First-principles data

Q: What does CCSD(T)//ωB97X-D3(BJ) give for gaseous SeO2Br (name: bromodioxoselenium) (remark: not checked against measurements)?
A: The ionization energy without geometry relaxation is 11.02 eV, the adiabatic ionization potential with rearrangement of the cation is 8.96 eV, the vertical electron affinity is 3.98 eV, the electron affinity E(optimized neutral) − E(optimized anion) is 4.51 eV and the vertical detachment energy of the anion is 4.66 eV.

Task: estimate the HSE06 result for an O vacancy (charge +1; the missing O was bonded to 1 In and 2 Zn; nearest metals Zn at 1.7 Å, Zn at 1.9 Å, In at 2.4 Å, In at 3.4 Å and Zn at 3.6 Å) in In-Zn-O in the amorphous phase (In:Zn at. ratio 1:1) (remark: not checked against measurements; a learned potential made the glass; it may ionize in a larger cell).
Answer: relative energy referenced to the average of the two adjacent charge states (if positive, not stable at any Fermi level) 0.39 eV

Q: What does r²SCAN ΔSCF on r²SCAN+rVV10 geometries give for a surface Hf atom (bonded to 5 O and N, and to Cl of the adsorbate; 1.2 Å below the adsorbate-free surface's top heavy atom) beside the adsorbed product of the step N-H* + HfCl4 → N-HfCl3* + HCl on aminated monoclinic HfO2(001) (bridging NH2: 3.8 nm⁻², bridging OH: 3.8 nm⁻²) (coverage 0.95 × 10¹⁴ cm⁻²) (remark: its lab check passed, but had no case like this; the surface is metastable, as it has a lower form; the product may have lower forms; less sure for a transition metal in a compound)?
A: The ΔEB(Hf 4f7/2) relative to the substrate line is -0.21 eV, the initial-state contribution to the Hf 4f7/2 core-level shift relative to the substrate peak is -0.30 eV and the final-state component of the Hf 4f7/2 CLS (referenced to the substrate line) is 0.09 eV.

Task: estimate the LAK on r²SCAN geometries result for a Ga atom (bonded to 4 O at 1.81 to 1.92 Å) in amorphous InGaZnO4 (sample 2, generated by quenching, no defect introduced) (remark: such values missed their lab check; a learned potential made the glass).
Answer: nuclear quadrupole coupling constant C_Q of ⁷¹Ga -16.4 MHz

Task: estimate the PBEsol result for vacancy-compensated Ga-doped Hf0.5Zr0.5O2 in the antipolar Pbca structure, 18.8% Ga on cation sites, 4.69% V_O on O sites (fully relaxed, single Hf13Zr13Ga6O61 SQS) (remark: not checked against measurements).
Answer: energy relative to the polar orthorhombic Pca2_1 phase -7.7 meV per formula unit

Q: What does scalar-relativistic r²SCAN give for an isolated neutral Tc–Te atom pair (in the lowest electronic state located)?
A: The energy of the second-lowest electron configuration found relative to the lowest at r = 1.4 Å is 0.50 eV, the energy of the second-lowest electron configuration found relative to the lowest at r = 1.5 Å is 0.36 eV, the energy of the second-lowest electron configuration found relative to the lowest at r = 1.6 Å is 0.41 eV, the energy of the second-lowest electron configuration found relative to the lowest at r = 1.8 Å is 0.10 eV, the energy of the second-lowest electron configuration found relative to the lowest at r = 2 Å is 0.49 eV and the energy of the second-lowest electron configuration found relative to the lowest at r = 2.2 Å is 0.78 eV.

Task: estimate the scalar-relativistic MP2 result for an isolated neutral Rh–Xe atom pair (pair energy minus the sum of the isolated-atom energies, lowest state found) (remark: not checked against measurements).
Answer: interaction energy at a separation of 2.4 Å -0.754 eV and interaction energy at a separation of 2.6 Å -0.759 eV

Task: estimate the HSE06 result for an interfacial Si dangling bond (O₂Si back-bonds) at the Si(110)/SiO2 interface (1.4 Å into the amorphous SiO2 from interface 1, total charge 0, reaction: Si• + HF → Si-F + H) (remark: one path at one site in one model; the released atom ends up bonded, not free; not checked against measurements).
Answer: energy of the initial state with respect to the neutral dangling bond plus free HF 0.01 eV, formation energy of the final state from the neutral dangling bond and gas-phase HF -1.10 eV and E(separated products) − E(separated reactants) -0.58 eV

Task: estimate the r²SCAN+rVV10 result for wurtzite-type GaN with zinc substituted on 16.7% and niobium on 8.33% of the cation sites (fully relaxed, single Ga36Zn8Nb4N48 SQS) (remark: not checked against measurements).
Answer: ε⊥(0) relative to c at fixed strain 10.91 and ε33^S (static) 12.32

Task: estimate the PBE0-D3(BJ)//ωB97X-D3(BJ) result for the gas-phase dissociation AlBr3(py) → AlBr3 + pyridine (py: pyridine) (remark: not checked against measurements).
Answer: BDE(0 K) 1.73 eV

Q: What does HISS give for W on Ga's site with added H near the interface of amorphous SiO2 on amorphous InGaZnO4 (model 2) (2.5 Å into the amorphous InGaZnO4 from interface 1) (remark: one site in one model; one charge is only metastable; the glass itself may hold the carrier; the passivant doesn't stay bonded at the defect; includes a wider rearrangement of the stack; its depth differs with its charge; the same calculation in HSE06 missed its lab check)?
A: The (+1/0) charge transition level above the a-InGaZnO4 VBM is 4.06 eV.

Q: What does a collision-limit estimate on CCSD(T)//PBE0-D3(BJ) give for the gas-phase reaction BMe2(OEt) → BMe2 + OEt (remark: not checked against measurements)?
A: The log10 of an upper bound on the high-pressure rate constant in s⁻¹ at 200 °C is -43.3, the log10 of an upper bound on the high-pressure rate constant in s⁻¹ at 300 °C is -32.2 and the log10 of an upper bound on the high-pressure rate constant in s⁻¹ at 400 °C is -24.4.

Q: What does HSE06 give for interstitial H near the interface of pseudomorphic Al0.25Ga0.75N on GaN(0001) (5.3 Å into the GaN from interface 1, the Ga face, (0001), of GaN against Al0.25Ga0.75N, bonded to 1 N at charge +1, bonded to 3 Ga at charge -1) (remark: one site in one model; this method missed its lab check)?
A: The Hubbard U of the defect level, U_eff, with q = 0 as the middle charge state is -1.71 eV.

Task: estimate the HISS result for a regular C-C bond near the SiO2/4H-SiC interface (polar faces, model 4) (1.1 Å into the 4H-SiC from interface 1, the Si face, (0001), of 4H-SiC against SiO2, total charge 0, reaction: C-C + H2O → C-OH + H-C) (remark: one path at one site in one model; not checked against measurements).
Answer: Ea (forward) 3.59 eV, backward barrier 2.14 eV and reaction energy 1.45 eV

Q: What does r²SCAN give for Sb-substituted R3m InGaZnO4 (Zn-site fraction 6.25%, dopant density 7.7×10²⁰ cm⁻³) (ordered uncharged dopants of point symmetry m, crystal with separate gallium and zinc layers, r2SCAN-optimized lattice of the undoped material, spin-orbit effects ignored) (remark: not checked against measurements)?
A: The folding-corrected band slope dE/dk at the Fermi surface relative to the undoped band's is 0.87, the spectral weight retained by the unfolded band at EF is 88 %, the fraction of the band's weight on antimony at the Fermi surface is 2.4 % and the fraction of the band on the replaced host atom prior to doping, at the Fermi surface is 0.5 %.

Q: What does DD-RSH-CAM give for the Ti_Ga defect in wurtzite GaN (remark: a further charge may be stable; this method missed its lab check)?
A: The highest thermodynamically stable charge state is 1 e and the minimum stable charge state is 0.00 e.